Calculated properties

Cu2SnSSe2 [Cmc21] | PET-OMat-S (machine-learned potential) | cell volume per atom 22.8 A^3/atom
stannite copper cadmium germanium sulfide | DFT-HSE06 | calculated E_gap 1.64 eV [experiment: Cu2CdGeS4 (orthorhombic, Pmn21): band gap = 2.05 eV]
tetragonal Ni5SnSe2 [I4/mmm], 2D sheet, 1 layer | rVV10 | formation energy from the elements -0.17 eV atom⁻¹
alpha-copper gallium oxide, Nb incorporated on the Ga sublattice, 25% Nb | HISS (remark: doubtful: differences from other cells or methods may come from unequal k-meshes, smearings or other settings) | largest on-site spin moment 1.052 μ_B
hexagonal Na6WP4 [P63mc], S incorporated on the P sublattice (7-fold site), 1 in 16 | DFT-r2SCAN | lattice constant a 9.120 angstrom | c 7.122 angstrom | average distance from the dopant site to its nearest neighbor 2.374 angstrom | change in average atomic volume -0.185 %
tetragonal Ir3CuAl4 [P4/mmm], neutral Ir vacancy (site 2 of 2), 32-atom cell, from the pure elements | SOGGA (remark: doubtful: it includes the strain energy of another functional's geometry) | formation enthalpy 1.91 eV
monoclinic Hg3S2Se [Cc], (010) facet, 12.7 Å film | DFT-HSE06 | VBM depth below vacuum 5.94 eV
monoclinic CaIn3Bi2 [C2/c] | MS-B86bl (remark: doubtful: it includes the strain energy of another functional's geometry) | formation energy from the elements -0.24 eV atom⁻¹
CdI2-type zirconium ditelluride, Sn incorporated on the Zr sublattice, 1 in 9 | SevenNet-l3i5 (machine-learned potential) (remark: doubtful: it includes the strain energy of another functional's geometry) | energy of substitution 2.29 eV
tetragonal Ca2Ag3Ga4Al [P-4m2], neutral Ag vacancy (8-fold site), 30-atom cell | DFT-r2SCAN | DOS within ~0.4 eV of E_F 0.432 states/eV per atom
tetragonal Cs2NbSBr5 [I4mm], neutral Br vacancy (site 1 of 2), 36-atom cell | TASK | total magnetization of the cell 0.978 μ_B | largest on-site spin moment 0.740 μ_B
Cu2AsO4 [I41/amd], neutral O interstitial, 28-atom cell, from the pure elements | DFT-r2SCAN | formation enthalpy 0.78 eV